{"formula": "thermal ALD of Ir on Ir(111) from Ir(MeCp)(cod), then H2", "case": "doses: 10 Pa for 2 s then 100 Pa for 10 s, with 5 s purges, cod: 1,5-cyclooctadiene", "xc": "a mean-field microkinetic model on optB88-vdW//rev-vdW-DF2 (worse than guessing on published processes)", "remark": "this model missed its lab check; the model has no sink for the precursor's carbon, so any that stays limits growth; no growth of Ir, with solid C favoured; that may be false, as this functional puts deposition too far uphill", "net Ir deposition per ALD cycle at 100 °C [atoms/nm²]": 0.00, "net Ir deposition per ALD cycle at 300 °C [atoms/nm²]": 0.019}
{"formula": "thermal ALD of IrSi on Si-terminated IrSi(011) (axes b < a < c) from Ir(acac)3, then SiHCl3, then H2", "case": "doses: 10 Pa for 2 s then 100 Pa for 10 s then 100 Pa for 10 s, with 5 s purges, acac: acetylacetonate", "xc": "a mean-field microkinetic model on r2SCAN+rVV10//rev-vdW-DF2 (worse than guessing on published processes)", "remark": "this model missed its lab check; growth from the precursor alone may be false; the model has no sink for the precursor's carbon, so any that stays limits growth; some by-products' volatility is assumed; no growth of IrSi, with solid SiO2 favoured; that may be false, as this functional puts deposition too far uphill", "net Ir deposition per ALD cycle at 100 °C [atoms/nm²]": 0.00, "net Si deposition per ALD cycle at 100 °C [atoms/nm²]": 0.00}